Simulation summary

- Ba2PdHg3Ga4 [P-4m2]: r2SCAN+SOC volume per atom 24 Å³/atom
- CoNi5Al2 [I4/mmm], on the lattice of Ni5PtAl2: r2SCAN magnetic moment 0.4 μB per atom
- inverse Heusler Mn2CoAl [F-43m, No. 216]: PBEsol (remark: doubtful: the gap is so narrow that the bands may be crossed or inverted) calculated band gap 0.0 eV
- BaTiPb2O6 [P4mm, No. 99]: MACE-MPA-0 (machine-learned potential) formation energy from the elements -2.1 eV/atom
- MoCr4Ga [F-43m]: PBEsol (remark: without LO-TO splitting) highest optical phonon frequency at Γ 412 cm⁻¹
- Sc4As2Se3 [C2/m, No. 12]: HSE06 length of lattice vector a 12.83 Å, unit cell dimension b 3.894 Å, lattice parameter c 9.682 Å, calculated density 4.511 g/cc, mean nearest-neighbor separation 2.629 Å, conventional unit cell angle β 120.5 degrees
- Ba3GeO [Pm-3m, No. 221]: HSE06 VRH shear modulus G 28.25 GPa, polycrystalline Young's modulus (Hill) 68.95 GPa, C11 80.25 GPa, C12 21.54 GPa, C44 27.53 GPa, Hill-averaged Poisson ratio 0.221
- LaOsAl4 [Pmma], +2.4% biaxial strain in the (010) plane: PBEsol D(E) averaged from about 0.4 eV below to about 0.4 eV above EF 0.418 states/eV per atom, average in-plane stress (tensile positive) 3.292 GPa